DFT results

Formula; Symmetry; System; Theory; Remark; Result
amorphous SiO2 of ordinary density, built by bond switching; -; one N2 molecule, at one cell's bottleneck, in a ring of 7 Si and 7 O atoms, centred 2.38 Å from the nearest atom of the undisturbed glass, closest contact N to O 2.53 Å; transition-state theory on r²SCAN+rVV10; "this method missed its lab check on average over such films; the glass is a bond-switching model; uncertain by an order of magnitude or more; this model of silica is too open, and so too permeable"; "cell-specific log10 permeability (mol/(m s Pa), dilute gas, T = 25 °C) -28.5; cell-specific log10 permeability (mol/(m s Pa), dilute gas, T = 200 °C) -23.6; cell-specific log10 permeability (mol/(m s Pa), dilute gas, T = 400 °C) -21.1; cell-specific log10 permeability (mol/(m s Pa), dilute gas, T = 900 °C) -18.5"
MoOI(ads) → MoI(ads) + O(ads) on the Mo(110) surface; -; -; rev-vdW-DF2; this method puts whole depositions too far uphill; ΔEr (each adsorbed species calculated separately) -0.11 eV
gaseous GaCl3(OMe2); -; name: trichloro(dimethyl ether)gallium; ωB97M-V//ωB97X-D3(BJ); not checked against measurements; "IE_v 11.09 eV; adiabatic ionization energy 10.19 eV; adiabatic electron affinity for forming the anion as weakly bound fragments 1.13 eV; VDE (anion optimizes to a loose complex of fragments) 3.44 eV"
Ga; Cmcm; -; r²SCAN with spin–orbit coupling; "not checked against measurements; the lattice has imaginary phonons at 295 K in one or more functionals"; "Sharvin conductance per unit area through the (001) plane 1.22 ×10¹⁵ S/m²; Sharvin conductance per unit area through the (100) plane 0.896 ×10¹⁵ S/m²; Sharvin conductance per unit area through the (010) plane 0.975 ×10¹⁵ S/m²; Sharvin conductance per unit area through the (110) plane 0.914 ×10¹⁵ S/m²; Sharvin conductance per unit area through the (101) plane 1.09 ×10¹⁵ S/m²; Sharvin conductance per unit area through the (011) plane 1.16 ×10¹⁵ S/m²"
interstitial Al atom in borosilicate glass with a B:Si ratio of 4:15; -; Fermi level in the centre of the gap; HSE06 on r²SCAN geometries; "not checked against measurements; the glass is a bond-switching model"; energetically favoured charge state 1 e
bare C54 TiSi2(001) surface; -; "HfCl4 adsorbed on a full inhibitor layer of 3-hexyne (bound by hexyne → C6H9* + H*; 2.6 per nm²), 1.57 nm² supercell, gas pressure 10 Pa"; transition-state theory on optB88-vdW//r²SCAN+rVV10; "not checked against measurements; the slab has a lower form; with estimated vibrations"; common logarithm of the fraction of sites occupied by the intact molecule at equilibrium at 250 °C, disregarding reactions -8.2
the reaction Ni(CO)4* → Ni(CO)3* + CO* on Ni/Si-terminated NiSi(111); -; -; RPBE//rev-vdW-DF2; the reactant is unbound in this method, so this means little; transition-state energy relative to the adsorbed reactant 0.20 eV
CCC adsorbed on Si-terminated Mo3Si(110); -; -; rev-vdW-DF2; -; "d_min(C–Si), adsorbate C to surface Si 1.87 Å; d_min(C–Mo), adsorbate C to surface Mo 2.14 Å; d_C–C of the adsorbed species 1.32 Å"